First-principles data

formula & case & method & remark & result \\
\hline
HI* + O* → OH* + I* on Ru(0001) (11.8 O/nm² precoverage) & in-plane cell area 1.02 nm² & optB88-vdW//rev-vdW-DF2 & the same calculation in rev-vdW-DF2 missed its lab check on clean surfaces' barriers & Ea relative to separately adsorbed reactants 0.33 eV; reverse barrier height, Eb,rev, from products at infinite separation on the surface 1.47 eV; transition-state energy relative to that on the clean surface, both referenced to the gas phase 1.72 eV \\
cyclo[CH(O)CHCHCHCHCH]* + O* → cyclo[CCHCH(O)CHCHCH]* + OH* on Rh(211) & - & RPBE//rev-vdW-DF2 & a lower minimum lies just before the saddle & Ea relative to separately adsorbed reactants 1.28 eV \\
the reaction H2O* + F* → HF* + OH* on Mo(110) & - & rev-vdW-DF2 & this method missed its lab check & Ea relative to separately adsorbed reactants 0.48 eV \\
the reaction Ir(acac)(CO)2* + H* → Ir(CO)2* + Hacac* on Ir(111) & Hacac: acetylacetone (enol), acac: acetylacetonate & rev-vdW-DF2 & this method missed its lab check; the saddle is only one stage's, and another may be higher; DFT didn't follow the whole path; the saddle is mainly another motion than the bond's breaking & Ea relative to separately adsorbed reactants 1.66 eV \\